Calculated properties

Ir(111) clean surface, reaction Et* → CH2=CH2* + H* (ligand's decomposition on a metal; following C2H6 → Et* + H), 1.02 nm² simulation cell by rev-vdW-DF2//r2SCAN+rVV10 (remark: not checked against measurements) → reaction energy (negative = exothermic) 0.04 eV, reaction energy for forming the product at the most favourable site found -0.20 eV
NH₃* + F* → NH₂* + HF* on Rh(100) by optB88-vdW//rev-vdW-DF2 (remark: not checked against measurements) → reaction energy for separately adsorbed reactants and products 0.33 eV
Mo((CH₃)₃CN)2(N(CH₃)₂)2* → Mo((CH₃)₃CN)2(CH₃NCH₂)(N(CH₃)₂)* + H* on Mo(110) at an Si precoverage of 14.3 nm⁻², periodic surface cell of 1.75 square nanometres by optB88-vdW//rev-vdW-DF2 (remark: this method puts whole depositions too far uphill; an adsorbed state may be short-lived; the surface itself rearranges) → reaction energy for separately adsorbed reactants and products -0.38 eV
α-cristobalite SiO2(101) with 4.9 single silanols per nm², etch step (*NH)SiF(CH3)2 + HF(g) + NH3(g) → *NH2 + NH3(g) + SiF2(CH3)2(g) (HF breaking the last Si-N back bond, with NH3 as the proton's relay), 1.63 nm² cell by HSE06-D3(BJ)//r2SCAN+rVV10 (remark: not checked against measurements) → overall reaction energy (isolated reactants to isolated products) -0.45 eV, E(adsorbed products) − E(separated reactants) -1.18 eV, total desorption energy of the two gaseous products 0.73 eV